When Ge2 Se1 Te1 [Pmc21] is calculated with rVV10, the harmonic mean of the directional hole effective masses is 0.504 m0, the arithmetic mean of the Voigt and Reuss shear moduli is 10.47 GPa, the Young's modulus (Voigt–Reuss–Hill average) is 27.53 GPa and the Poisson's ratio (Voigt–Reuss–Hill average) is 0.315.
When Hf3 Se8 Ta2 Te2 [P3m1] (at 1 GPa) is calculated with DFT-PBEsol, the N(E) within ~0.4 eV of E_F is 0.377 states/eV per atom.
When hafnium titanate [P-4m2] (at 3 GPa) is calculated with DFT-PBE (remark: doubtful), the harmonic mean of the directional hole effective masses is 1.200 m0.
Experiment gives PdCu3 (Fm-3m) a band gap of 0 eV (a metal, no gap). When L12 PdCu3 [Pm-3m] is calculated with LAK, the calculated electronic band gap is 0.00 eV.
When Cr2 Li3 Zn3 [P4mm] is calculated with DFT-PBE, the cell length a is 3.998 Å, the unit-cell edge length c is 7.915 Å, the ρ is 4.214 g/cc, the average nearest-neighbor distance is 2.733 Å, the shortest Zn–X distance (X in the first shell) is 2.688 Å and the maximum distance from Zn to its first-shell neighbors is 2.828 Å.
We ran PBE+D3(BJ) on magnesium metastannate [P4mm] and found that its CBM effective mass is 0.21 m0.
When ZnO (P63mc) is measured, the density is 5.68 g/cm³ (hexagonal (6mm), single crystal) and a = 3.25, c = 5.213 Å (wurtzite, 298 K). When wurtzite zinc oxide [P63mc] is calculated with DFT-PBEsol, the ρ is 5.698 g/cc, the average nearest-neighbor distance is 1.973 Å, the cell length a is 3.237 Å, the unit-cell edge length c is 5.226 Å and the average of the 4 shortest interatomic distances from the Zn site is 1.975 Å.
We ran DFT-PBE on Mn3 Sc3 Sn2 [P-6m2] and found that its net magnetic moment μ is 1.02 Bohr magnetons per atom.